Computed values

[DFT (r2SCAN)] HZn₂BO₄ [P2₁], Fe incorporated on the Zn sublattice (site 2 of 2), 1 in 8: ΔE_sub = 1.02 eV
[r2SCAN+rVV10] Sn₂GeSi₉ [Pmm2]: calculated E_gap (HOMO-LUMO) = 0.122 eV
[DFT-LDA] InBiTe₂(112̄0) surface [R3̄m], 4.5 Å film: electron affinity χ = 4.15 eV
[hybrid DFT (HSE06)] ordered In₀.₂₅Ga₀.₇₅P₀.₇₅Sb₀.₂₅ [Pmm2], neutral missing In atom, 32-atom cell: calculated maximum bandgap in the neighbourhood of the Fermi energy = 0.790 eV, calculated E_gap (HOMO-LUMO) = 0.000 eV
[DFT (PBEsol)] NbAl8 [C2/m], close pair: density of states N(E) averaged over approximately E_F ± 0.4 eV = 0.472 states/eV per atom
[DFT (PBEsol)] Pb₆S₅Te(110) surface [P2/m], 3.7 Å film: electron affinity χ = 3.77 eV
[DFT (r2SCAN)] ordered Hf₀.₅Ti₀.₅NbO₄ [Cmm2], Pd incorporated on the Ti sublattice, 1 in 4: density of states N(E) averaged over approximately E_F ± 0.4 eV = 0.247 states/eV per atom, DOS spin polarization near E_F = 55.69 %, net magnetic moment of the simulation cell (spin only) = 3.999 μB, largest atomic spin magnetic moment = 0.649 μB
[PET-MAD-S 1.6 (machine-learned potential)] Ca₄Mg₂Pd₅AuAs₈ [P4̄2m], far pair: pair binding energy (negative = bound) = -0.001 eV
[hybrid DFT (HSE06)] Ti2HfMoC4 [C2/m], (010) surface, 4.6 Å film (remark: doubtful: it includes the strain energy of another functional's geometry): E_surf = 3.60 J m-2
[DFT (r2SCAN)] RbNa₂SbO₄(100) surface [I4̄2m], 11.9 Å film: ionization potential = 6.61 eV
[hybrid DFT (HSE06)] Ti₃FeAl₃Si₂ [P31m], As incorporated on the Si sublattice, 1 in 6: ΔE_sub = -0.06 eV
[BEEF-vdW] LaScCu₂Ni₂ [P3̄m1]: formation energy per atom = -0.31 eV/atom
[r2SCAN+SOC] LaYS₃(010) surface [P2₁/m], 11.9 Å film (remark: doubtful: it includes the strain energy of another functional's geometry): E_surf = 0.90 J m-2
[hybrid DFT (HSE06)] FeCoPtNi(100) surface [I4̄m2], 3.7 Å film (remark: doubtful: the cells may be in different spin or electronic states, so their differences needn't come from the stated change): density of states N(E) averaged over approximately E_F ± 0.2 eV = 0.335 states/eV per atom, DOS spin polarization near E_F = -31.55 %
[DFT (PBEsol)] HfNb₂Sn(100) surface [P2₁/m], 4.2 Å film: WF = 4.10 eV
[DFT (PBEsol)] MgRhPdGa [F4̄3m], neutral antisite Ga on the Pd sublattice, 32-atom cell, from the pure elements: defect formation energy = 1.95 eV
[DFT-LDA] 4Hb-TaSe2 [P63/mmc]: density of states N(E) averaged over approximately E_F ± 0.4 eV = 0.572 states/eV per atom
[MS0] NaLi₂LaP₂(112̄0) surface [P3̄m1], 4.3 Å film (remark: doubtful: it includes the strain energy of another functional's geometry): E_surf = 0.71 J m-2
[DFT (r2SCAN)] CoWP₂(112̄0) surface [P6₃/mmc], 6.5 Å film: avg. NN distance r_NN = 2.221 Å, film thickness measured between the outermost atomic centers = 5.515 Å, minimum atomic pair distance r_min = 2.112 Å
[hybrid DFT (HSE06)] ordered Mg₀.₈Zn₀.₂In(001) surface [P1̄], 13.5 Å film: WF = 3.88 eV
[hybrid DFT (HSE06)] CuBO₂(110) surface [I4̄2d], 9.1 Å film: calculated E_gap = 3.18 eV
[hybrid DFT (HSE06)] Ba₂CuSi₂O₇ [P4̄2₁m], Sb incorporated on the Si sublattice, 1 in 8: ΔE_sub = 6.93 eV
[hybrid DFT (HSE06)] TiTaW [P3m1]: calculated E_gap = 0.00 eV
[rev-vdW-DF2] ordered PdSe₁.₅S₀.₅ [P3̄m1] (remark: doubtful: it includes the strain energy of another functional's geometry): formation energy per atom = -0.28 eV/atom